Task: estimate the scalar-relativistic ωB97M-V result for the H–C pair (neutral atoms, isolated) (lowest state found, referenced to the free atoms) (remark: not checked against measurements).
Answer: interaction energy (0.05 Å apart) 1333.5 eV, interaction energy (0.07 Å apart) 867.2 eV, interaction energy (0.1 Å apart) 535.3 eV, interaction energy (0.125 Å apart) 390.2 eV, interaction energy (0.15 Å apart) 298.5 eV and interaction energy (0.2 Å apart) 190.1 eV

Q: What does scalar-relativistic ωB97M-V give for the B–Pb pair (neutral atoms, isolated) (lowest state found, referenced to the free atoms) (remark: not checked against measurements; lacks spin-orbit coupling, which matters here)?
A: The interaction energy (0.8 Å apart) is 142.4 eV, the interaction energy (0.9 Å apart) is 88.83 eV, the interaction energy (1 Å apart) is 56.70 eV, the interaction energy (1.1 Å apart) is 36.60 eV, the interaction energy (1.2 Å apart) is 23.59 eV and the interaction energy (1.3 Å apart) is 14.94 eV.

Q: What does scalar-relativistic CCSD(T) give for an isolated pair of neutral Co and Ir atoms (lowest electronic state found, relative to the separate atoms) (remark: not checked against measurements)?
A: The interaction energy (0.35 Å apart) is 7428.2 eV and the interaction energy (0.9 Å apart) is 238.2 eV.

Q: What does scalar-relativistic MP2 give for the Ca–Kr pair (neutral atoms, isolated) (lowest state found, referenced to the free atoms) (remark: not checked against measurements)?
A: The interaction energy (2.8 Å apart) is 0.516 eV, the interaction energy (3 Å apart) is 0.341 eV, the interaction energy (3.25 Å apart) is 0.205 eV, the interaction energy (3.5 Å apart) is 0.116 eV, the interaction energy (3.75 Å apart) is 0.059 eV and the interaction energy (4 Å apart) is 0.022 eV.